Within HSE, ZnAg2SiSSe3 in Cm, No. 8 is found to have a shortest Se–neighbor distance in the first coordination shell of 2.287 Å and a maximum distance from Se to its first-shell neighbors of 2.669 Å. Within HSE, Co3KCs2Se6 in C2/m, No. 12 is found to have a shortest Se–neighbor distance in the first coordination shell of 2.430 Å and a maximum distance from Se to its first-shell neighbors of 2.485 Å. Within r²SCAN+rVV10, GaTlSSe in C2/m, No. 12 is found to have a shortest Se–neighbor distance in the first coordination shell of 2.657 Å and a maximum distance from Se to its first-shell neighbors of 2.862 Å. Pb2MgSnSe4 in P2/m was studied in r²SCAN, where its shortest Se–neighbor distance in the first coordination shell equals 2.839 Å and its maximum distance from Se to its first-shell neighbors equals 3.138 Å. Within HSE, Cu2MgSiSeTe3 in Cm, No. 8 is found to have a shortest Se–neighbor distance in the first coordination shell of 2.321 Å and a maximum distance from Se to its first-shell neighbors of 2.620 Å.